First-principles data

Crystal, Symmetry, System, Method, Remark, Minimum optical phonon frequency ω_min at the Γ point (imaginary modes negative) [1/cm]
ZnO, #186, -, PET-OMat-S (machine-learned potential), -, 30.99
NbNi, #123, -, AM05, -, 189.0
KLiPdCl6, P312, -, PET-OMat-S (machine-learned potential), -, 42.43
ScSi2, #63, -, HSE, -, 161.0
W3Te4, #176, +3% [1-100] uniaxial strain, r²SCAN, -, 34.97
HfAu6Ga, #123, -, PET-OMat-S (machine-learned potential), doubtful: it relaxed to a cell whose proportions differ from the given one's by over 8%, -36.12
Ga6Se5S, #156, +1.6% [1-100] uniaxial strain, r2SCAN+D3(BJ), -, 15.32
Sc4GaC2Sb, #187, -, MACE-MPA-0 (machine-learned potential), -, 58.78